DFT-r2SCAN predicts that interstitial O in amorphous InGaZnO4 (cooled at 270 K/ps) (remark: a learned potential made the glass; not checked against measurements, and a related check on crystals missed) has a standard deviation of the ε(0/-2) transition level across defect sites of 0.13 eV and an RMS deviation of E(0/-2) − E_V from its site average of 0.17 eV.